DFT (r2SCAN) predicts that a (110)-oriented film of La5CS4 (approx. thickness: 13 Å, orientation: {210} (parent cubic basis), substitution: Gd for outermost La) has a net magnetic moment of 0.72 μB/atom.